Calculated properties

Within r2SCAN+D3(BJ), NbOBrI2 (C2/m) is found to have a mean electron mass of 2.16 electron masses.
ZnGaF₅ (Immm, orthorhombic) was studied in DFT-r2SCAN, where its mean electron mass equals 0.45 electron masses.
Within DFT-r2SCAN, InAl₂Sb₃ (Imm2, orthorhombic) (shear strain of +1.5% between the [010] and [100] directions) (remark: doubtful) is found to have a mean electron mass of 0.17 electron masses.
Ag₂CdSiS₃Te (Pm, monoclinic) was studied in DFT-r2SCAN, where its mean electron mass equals 0.18 electron masses.
Sr₄SSe₃ (P4/mmm, tetragonal) was studied in DFT-r2SCAN (remark: doubtful), where its mean electron mass equals 0.40 electron masses.
Sr2ZnO3 (P-3m1) was studied in DFT-PBEsol, where its mean electron mass equals 0.32 electron masses.
Within DFT-r2SCAN, β-tridymite silica (shear strain of +3.6% between the [1-100] and [0001] directions) is found to have a mean electron mass of 0.60 electron masses. In experiments on SiO2 (amorphous), the electron mass is 0.5 m_e (film, tunnelling effective mass, thermally grown thin oxide, Fowler-Nordheim tunnelling).
Sc2Se2Te (Immm) was studied in DFT-r2SCAN, where its mean electron mass equals 0.59 electron masses.